Computed values

Task: estimate the AMSET without the carriers' screening of phonons (r2SCAN's bands fitted to HSE06's, with spin-orbit coupling) result for α-GeTe (R3m).
Answer: p-type Seebeck coefficient S (10¹⁹ cm⁻³, 300 K, AMSET) 244 uV/K and hole POP scattering rate at 300 K (undoped crystal) 15.1 per ps

Q: What does AMSET without the carriers' screening of phonons (r2SCAN's bands fitted to HSE06's, with spin-orbit coupling) give for Sc5Pt2Au3Sn3Bi2 (Imm2) (temperature: 300, bands: hse06, carriers: holes, doping: 19)?
A: The p-type Seebeck coefficient S (10¹⁹ cm⁻³, 300 K, AMSET) is 278 uV/K, the (S²σ)_max for hole doping (AMSET, T = 300 K) is 50.7 μW/(cm K²), the maximum p-type power factor along the best axis at 300 K from AMSET is 52.4 μW/(cm K²), the AMSET peak σS² along the most favorable axis divided by σS² along the least favorable axis at equal p-type doping and 300 K is 1.1 and the peak p-type ZT at 300 K with an assumed lattice thermal conductivity is 0.86.

Task: estimate the AMSET without the carriers' screening of phonons (r2SCAN's bands fitted to HSE06's, without spin-orbit coupling) result for Y3Au3Bi4 (I-43d) (temperature: 300, bands: hse06, carriers: holes, doping: 19).
Answer: p-type Seebeck coefficient S (10¹⁹ cm⁻³, 300 K, AMSET) 461 uV/K, (S²σ)_max for hole doping (AMSET, T = 300 K) 129.3 μW/(cm K²), maximum p-type power factor along the best axis at 300 K from AMSET 129.3 μW/(cm K²), AMSET peak σS² along the most favorable axis divided by σS² along the least favorable axis at equal p-type doping and 300 K 1.0 and peak p-type ZT at 300 K with an assumed lattice thermal conductivity 1.80

Task: estimate the AMSET without the carriers' screening of phonons (r2SCAN's bands fitted to HSE06's, with spin-orbit coupling) result for SnGeTeS (R3m) (temperature: 300, bands: hse06, carriers: holes, doping: 19).
Answer: p-type Seebeck coefficient S (10¹⁹ cm⁻³, 300 K, AMSET) 216 uV/K, (S²σ)_max for hole doping (AMSET, T = 300 K) 14.3 μW/(cm K²), maximum p-type power factor along the best axis at 300 K from AMSET 22.6 μW/(cm K²), AMSET peak σS² along the most favorable axis divided by σS² along the least favorable axis at equal p-type doping and 300 K 1.1 and peak p-type ZT at 300 K with an assumed lattice thermal conductivity 0.33

Task: estimate the AMSET without the carriers' screening of phonons (r2SCAN's bands fitted to HSE06's, with spin-orbit coupling) result for Sc3Hf2Pt2Au3Sn5 (Imm2) (temperature: 300, bands: hse06, carriers: holes, doping: 19).
Answer: p-type Seebeck coefficient S (10¹⁹ cm⁻³, 300 K, AMSET) 300 uV/K, (S²σ)_max for hole doping (AMSET, T = 300 K) 31.8 μW/(cm K²), maximum p-type power factor along the best axis at 300 K from AMSET 34.7 μW/(cm K²), AMSET peak σS² along the most favorable axis divided by σS² along the least favorable axis at equal p-type doping and 300 K 1.3 and peak p-type ZT at 300 K with an assumed lattice thermal conductivity 0.55

Q: What does AMSET without the carriers' screening of phonons (r2SCAN's bands fitted to HSE06's, with spin-orbit coupling) give for CsHgScTe3 (Cmcm) (temperature: 300, bands: hse06, carriers: holes, doping: 19)?
A: The p-type Seebeck coefficient S (10¹⁹ cm⁻³, 300 K, AMSET) is 211 uV/K, the (S²σ)_max for hole doping (AMSET, T = 300 K) is 2.7 μW/(cm K²), the maximum p-type power factor along the best axis at 300 K from AMSET is 5.1 μW/(cm K²), the AMSET peak σS² along the most favorable axis divided by σS² along the least favorable axis at equal p-type doping and 300 K is 161.5 and the peak p-type ZT at 300 K with an assumed lattice thermal conductivity is 0.07.